one adsorbed cobalt atom at a step with a triangular microfacet (B type) on the (111) surface of gold by RPBE → relative energy of the lower-edge step site (terrace = 0) -0.558 eV